Calculated properties

Q: What does ωB97M-V//r2SCAN+rVV10 give for the reaction H2(g) + CH3* → H* + CH4(g) (exchange with a surface group; the molecule's H atom bonds to the surface group's C atom, and the rest of the molecule stays on the surface) at a surface Al atom on otherwise bare AlSb(110) (a neighbouring Sb bears H, 1.61 nm² cell) (remark: not checked against measurements)?
A: The adsorption energy of the reactant before it reacts (negative values mean binding) is -0.14 eV, the energy of reaction between isolated reactants and isolated products is 0.14 eV, the overall reaction energy at the best site found, separated reactants to separated products is -0.17 eV, the energy of reaction from isolated reactants to adsorbed products, before any product desorbs is -0.14 eV and the energy of desorption of the gaseous product is 0.28 eV.

Q: What does BEEF-vdW on rev-vdW-DF2 geometries give for an ordered monolayer of the alkyne C20H38 (C-H* + R-C≡CH → C-CH=CHR*, R = octadecyl) on diamond(111) with each outermost C atom bearing one H (5.21 molecules per nm², 2 per cell) (remark: not checked against measurements)?
A: The grafting energy per molecule from the vapour onto the ungrafted surface (favourable when negative) is -2.02 eV.

Task: estimate the r2SCAN ΔSCF on r2SCAN+rVV10 geometries result for an O atom (bonded to 3 Ta of the surface) of reacted OH (split into O (on Ta) and H (on Ta)) on clean Ta(110) (coverage 0.81 per nm²) (remark: not checked against measurements; other products may be lower).
Answer: shift in O 1s core ionisation energy (binding energy plus adsorbate-free surface work function) relative to oxygen attached to 2 H in H2O gas -4.48 eV, oxygen 1s chemical shift (initial-state part, relative to oxygen bonded to 2 H in H2O vapour, after adding the work function of the surface without adsorbates) 1.35 eV and final-state (FS) term of the O 1s CLS (ref. O bound to 2 H in H2O gas, adsorbate-free surface WF added) -5.83 eV

Q: What does HSE06 on r2SCAN geometries give for ordered Si-for-P substitution (1 per 8 P sites) in InP (F-43m) (neutral In8P7Si cell of symmetry F-43m, in tension along [111], other stresses relaxed) (remark: on a coarse k-mesh that may miss the band edges)?
A: The band gap at the r2SCAN peak stress (highest occupied to lowest unoccupied level, zero if the solute adds carriers) is 0.00 eV.

Task: estimate the HSE06 on r2SCAN+rVV10 geometries result for a freestanding (010)-oriented ZrO2 thin film 6 cation layers thick, cut from the ferroelectric orthorhombic Pca2_1 phase (polar axis c, with 1 × (O replaced by 2 Cl) on each face per 27 Å² cell) (remark: not checked against measurements; the bare film is only metastable).
Answer: reaction energy relative to the bare film per O replaced by 2 Cl, consuming HCl and releasing H2O (negative if favorable) -1.379 eV and IE shift vs. bare film (from bulk Ev, avg. of both faces) 1.28 eV

Q: What does r²SCAN give for cleavage on the (311) plane of Pt (Fm-3m) (cut between atomic planes 1.19 Å apart) (remark: a lower, probably false magnetic state was set aside)?
A: The energy per unit area to pull the two half-crystals rigidly apart by 0.15 Å is 0.131 J/m², the energy per unit area to pull the two half-crystals rigidly apart by 0.3 Å is 0.434 J/m², the energy per unit area to pull the two half-crystals rigidly apart by 0.45 Å is 0.818 J/m², the energy per unit area to pull the two half-crystals rigidly apart by 0.55 Å is 1.089 J/m², the energy per unit area to pull the two half-crystals rigidly apart by 0.6 Å is 1.226 J/m² and the energy per unit area to pull the two half-crystals rigidly apart by 0.8 Å is 1.755 J/m².

Task: estimate the r2SCAN with semicore states result for a Ga atom (bonded to 4 O at 1.82 to 1.92 Å) (the higher in coupling of 2 such) in a-In–Ga–Zn–O with cation ratio In:Ga:Zn = 1:2:1 (defect-free, quenched sample 6) (remark: such values missed their lab check; a learned potential made the glass).
Answer: C_Q(⁷¹Ga) 26.7 MHz

Task: estimate the r2SCAN ΔSCF on r2SCAN+rVV10 geometries result for a surface Hf atom (bonded to 5 O and F, and to Cl of the adsorbate; 3.3 Å below the adsorbate-free surface's top heavy atom) beside intact adsorbed AlMe2Cl on F-terminated amorphous HfO2 (6.7 F nm⁻²) (coverage 0.84 per nm²) (remark: its lab check passed, but had no case like this; one small patch, and a learned potential made the glass; the surface is metastable, as it has a lower form; less sure for a transition metal in a compound).
Answer: Hf 4f7/2 core-level shift with respect to the substrate line 0.82 eV, Hf 4f7/2 initial-state shift vs. the substrate line 0.78 eV and Hf 4f7/2 XPS shift due to final-state effects, measured from the substrate's own peak 0.04 eV

Task: estimate the DD-RSH-CAM result for the point defect Co_i in yttrium aluminum garnet (Y3Al5O12) (remark: this charge state isn't settled).
Answer: Co–O nearest-neighbour bond length for charge -1 1.93 Å

Task: estimate the HSE06 result for Sb_Se point defect in suspended monolayer GaSe (remark: such sites, shapes and spins missed their lab check).
Answer: N_↑ − N_↓ (q = -1) 0.0 μ_B, d(Sb–Ga) to the nearest neighbour at q = -1 2.60 Å and net atomic charge of Sb from Bader analysis, charge state -1 -0.30 e

Task: estimate the PBEsol on HSE06 geometries result for the point defect Mn_B in zinc-blende BN (charge +1, spin 1/2, about D2d symmetry) (remark: not a gapped ground state in this method).
Answer: N↑ − N↓ summed over all B atoms 0.08 electrons, N↑ − N↓ summed over all Mn atoms 0.93 electrons and N↑ − N↓ summed over all N atoms -0.01 electrons

Task: estimate the r2SCAN+rVV10//rev-vdW-DF2 result for the reaction CH2CHCH2* → CH2CCH2* + H* on Ni-terminated δ-Ni2Si(100) (axes b < a < c) precovered with 1.9 Cl per nm² (1.05 nm² cell) (remark: not checked against measurements; the layer rearranges into a higher form than its reference, and a lower one may exist).
Answer: reaction energy relative to isolated adsorbed species, without coadsorbate interactions 0.99 eV

Task: estimate the r2SCAN+rVV10 result for the etch step (*N)2SiF2 + HF(g) + NH3(g) → (*N)SiF3 + *NH + NH3(g) (HF breaking the Si-N back bond, with NH3 as the proton's relay; once the site has reacted with 1 HF; the site also has a dative bond to *NH2) on β-Si3N4(0001) with F and NH coverages of 6.0 and 6.0 nm⁻² (1.50 nm² cell).
Answer: change in the slab's outward dipole per simulation cell on going from the unreacted surface to the saddle point -0.35 e Å

Q: What does transition-state theory on r2SCAN+rVV10 give for an adsorbed Mg monomer on ML 1T-HfS2 (remark: this method missed its lab check on barriers; may depend on the cell and k-mesh)?
A: The hop frequency per pathway in the easiest direction at 25 °C is 1.9e+06 s⁻¹, the hop frequency per pathway in the easiest direction at 100 °C is 4.5e+07 s⁻¹, the hop frequency per pathway in the easiest direction at 250 °C is 1.7e+09 s⁻¹ and the hop frequency per pathway in the easiest direction at 400 °C is 1.3e+10 s⁻¹.

Q: What does HSE06 give for the point defect Be_Ga in β-Ga2O3 (C2/m) (charge 0, spin 1/2, on the Ga site with 4 O at a mean 1.84 Å, about Cs symmetry, nucleus: Be with 3 O at 1.60 to 1.65 Å, part of the defect, 1.98 Å from the atom with the most spin)?
A: The isotropic ⁹Be HFCC a_iso is 2.07 MHz, the axial hyperfine constant (A∥ − a_iso)/2 of the ⁹Be nucleus is -1.02 MHz, the CQ(⁹Be) is 1.33 MHz, the asymmetry parameter η is 0.10, the Voronoi spin population of the atom is -0.006 electrons and the integrated s spin density inside the atomic PAW sphere is -0.001 electrons.

Q: What does r²SCAN give for cleavage through a sheet of Ru on Cu sites in the (111) plane of Cu (Fm-3m) (9.04 Ru per nm² or 1 per 2 primitive cells of the plane, neutral cell, cut between atomic planes 2.06 Å apart, with Ru on the relaxed surface after cleaving)?
A: The Bader charge on Ru is -0.17 e, the closest Ru-Cu contact is 2.527 Å and the z(Ru) − z(topmost host atom) is -0.03 Å.

Q: What does optB88-vdW//rev-vdW-DF2 give for SiF3 adsorbed on Si-terminated Mo3Si(110) precovered with 14.8 F per nm² (1.35 nm² cell) (remark: the same calculation in rev-vdW-DF2 missed its lab check on clean surfaces; the surface itself rearranges; the layer rearranges into a higher form than its reference, and a lower one may exist; the layer has a lower arrangement that the search missed; may include a further rebuilding of the surface)?
A: The formation energy referenced to gas-phase HF, SiH4 and H2 is -3.91 eV and the E_ads − E_ads(clean surface), positive if weaker is 0.89 eV.

Task: estimate the r2SCAN on HSE06 geometries result for the point defect Mn_Ti in antiferrodistortive SrTiO3 (charge -2, spin 5/2, about Ci symmetry) (remark: some of the distortion may be the host's own).
Answer: N↑ − N↓ summed over all Mn atoms 4.38 electrons, N↑ − N↓ summed over all O atoms 0.29 electrons, N↑ − N↓ summed over all Sr atoms 0.00 electrons and N↑ − N↓ summed over all Ti atoms 0.34 electrons

Task: estimate the r2SCAN on HSE06 geometries result for the point defect Ag_i in α-Al2O3 (R-3c) (charge 0, spin 1/2, about C3 symmetry, nucleus: Al with 3 O at 1.78 Å and 1 Ag at 2.17 Å, with the most spin) (remark: this charge is never the stable one; the isotropic part lacks core polarization).
Answer: isotropic component of the aluminum-27 hyperfine interaction 1220 MHz and ²⁷Al anisotropic hyperfine constant b (A∥ = a + 2b) 34.7 MHz

Q: What does PBEsol on rescaled r2SCAN geometries give for a free-standing 0.63 nm thick (100) film of Cu3Al (Pmmn) (with the a axis shorter than b, 3 atomic layers, 300 K, current along [010]) (remark: not checked against measurements)?
A: The ballistic-limit G/W is 9.14 G₀/nm, the conductance per unit cross-section in the ballistic limit is 1.13 ×10¹⁵ S/m², the per-area ballistic conductance ratio (G/A)/(G/A)_bulk is 1.18 and the relative conductivity σ/σ_bulk (constant-τ approximation, same τ for both) is 1.16.

Q: What does r2SCAN ΔSCF give for an O atom (neighbours In at 2.01 Å (which has 4 O), Zn at 2.01 Å (4 O), Zn at 2.12 Å (4 O), Zn at 2.27 Å (4 O); 2.29 Å from the defect) at an O vacancy (charge 0; the missing O was bonded to 1 In and 3 Zn; nearest metals Zn at 1.7 Å, Zn at 1.9 Å, Zn at 2.0 Å, In at 2.6 Å and Zn at 3.1 Å) in a-In-Zn-O (cation ratio In:Zn = 1:5) (remark: not checked against measurements; a learned potential made the glass; it may ionize in a larger cell)?
A: The O 1s XPS binding energy shift vs. the mean over O atoms in the defect-free film is -0.33 eV.

Q: What does ωB97X-D3(BJ) give for the gas-phase ligand exchange MoO2(acac)2 + Al(CH3)3 → MoO2(acac)(CH3) + Al(acac)(CH3)2 (acac: acetylacetonate)?
A: The Mo–O bond distance (reacting bond, first reactant) is 2.00 Å, the MBO(Mo–O) for the reacting bond in the first reactant is 0.95, the Hirshfeld charge of Mo in the first reactant is 0.93 e, the second reactant's reacting Al–C bond length is 1.96 Å, the BO_Mayer(Al–C) of the reacting bond in reactant 2 is 1.05 and the Hirshfeld charge at the Al center of the second reactant is 0.59 e.

Q: What does HSE06 ΔSCF on r2SCAN geometries give for an In atom (neighbours O at 2.04, 2.06, 2.18, 2.19 and 2.22 Å; nearest metal Zn at 3.12 Å; 2.68 Å from the defect) at interstitial H (charge +1; as a hydroxyl; nearest metals Zn at 2.5 Å, In at 2.7 Å, Zn at 2.7 Å, In at 2.8 Å and In at 3.5 Å) in a-In–Ga–Zn–O with cation ratio In:Ga:Zn = 2:1:2 (remark: not checked against measurements; a learned potential made the glass; includes a lasting rearrangement of the glass; without the cell's charged background, about 0.2 eV higher per unit of positive charge)?
A: The In 3d XPS binding energy shift vs. the mean over In atoms in the defect-free film is 0.46 eV.

Q: What does DD-PBE0 on HSE06 geometries give for N_O-Si_Hf in zircon-type HfSiO4 (charge 0, spin 1/2, about Cs symmetry, nucleus: Hf with 7 O at 2.11 to 2.25 Å and 1 N at 2.41 Å, 2.41 Å from the atom with the most spin)?
A: The Voronoi spin population of the atom is -0.010 electrons.

Task: estimate the r²SCAN result for a Zn atom (bonded to 3 O; to 4 O without the defect; 1.53 Å from the defect) at an O vacancy (charge 0; the missing O was bonded to 1 Ga and 2 Zn; nearest metals Ga at 1.5 Å, Zn at 1.5 Å, Zn at 2.2 Å, Zn at 3.2 Å and Zn at 3.6 Å) in a-Ga-Zn-O (cation ratio Ga:Zn = 1:5) (remark: such values missed their lab check; a learned potential made the glass).
Answer: electric quadrupole interaction constant C_Q(⁶⁷Zn) -12.9 MHz and electric field gradient asymmetry parameter 0.58

Task: estimate the rev-vdW-DF2 result for the reaction Rh(acac)(cod)* → Rh(acac)* + cod* on Rh(211) precovered with 5.6 Al per nm² (1.78 nm² cell, acac: acetylacetonate, cod: 1,5-cyclooctadiene).
Answer: Rh–C distance in the transition state, breaking bond 2.57 Å, abs(ν_imag) at the TS, rigid slab 50 cm-1, net charge on the adsorbate at the saddle point (Bader partitioning) -2.04 e and change in forward activation energy on including zero-point energy -0.03 eV

Task: estimate the PBEsol on r2SCAN geometries result for Au migration by the vacancy mechanism in MoC (P-6m2) (on C's site, paired with a vacancy of C) (remark: not checked against measurements; an upper bound; activation energies built on it missed their lab check).
Answer: activation energy for migration within the (001) plane 3.00 eV, Em (3D), upper bound 4.38 eV and E_saddle,max (solute hops) − E_min (solute–vacancy pair) 1.92 eV

Task: estimate the r2SCAN molecular dynamics result for the Si primary knock-on atom (PKA) in hexagonal SiC (P63mc) (4H polytype, on one of the polytype's inequivalent sites, bonded to 4 C, 192-atom cell at 0 K, kicked about 3° off [0001], 3° from pointing at a bonded neighbour, on a line that passes 0.1 Å from the C atom 1.9 Å ahead) (remark: not checked against measurements; from the kinematics of one head-on collision with a free atom).
Answer: threshold Xe ion energy for any lasting displacement damage 102 eV and minimum incident electron energy to transfer the threshold displacement energy (any surviving defect) 505 keV

Q: What does r²SCAN give for an interstitial C atom at the TiN(111)/Al3Sc(111) coincidence interface with N termination on the TiN side (one solute atom per 0.87 nm², matched at 1:4 surface cells, rotated by 0°, TiN strained by -3.4% and -3.4%) (remark: this method missed its lab check; an idealized interface, with no sites tried inside the TiN; the conductor would break within itself first)?
A: The solute-induced change in the work of separation per solute atom in the Rice-Wang model, solute on the Al3Sc side after fracture (negative = embrittling) is -0.55 eV and the change in ideal work of separation per unit area on solute segregation, solute remaining on the Al3Sc surface is -0.10 J/m².

Q: What does r²SCAN give for the recoil ejection of Cl from the surface of hydrogen-terminated silicon (110) surface (one H per topmost atom) after uptake of 3.2 HCl per square nanometer (kick along the outward normal to the Cl atom, which has 1 Cl-Si bond to the surface and is outermost, 1.25 nm² cell at 0 K) (remark: this method missed its lab check on differences between elements' cohesive energies)?
A: The energy required to fully detach neutral Cl without re-optimisation of any atomic positions is 4.49 eV.

Task: estimate the CCSD(T)//ωB97X-D3(BJ) result for the gas-phase dissociative ionization e⁻ + GaMe(NEt2) → GaMe + NEt2⁺ (rearranged) + 2 e⁻ (remark: not checked against measurements).
Answer: thermodynamic energy threshold E_thr at 0 K 6.71 eV

Task: estimate the r2SCAN+rVV10 with HSE06 band edges result for the point defect Al_i in cubic Mg3CdTe4 (P-43m) (an ordered alloy, with the pure elements as reservoirs) (remark: a lower state may be missing; not checked against measurements).
Answer: energy of defect formation with the Fermi level at the gap centre 2.02 eV and thermodynamically stable charge state at EF = E_VBM + Eg/2 1 e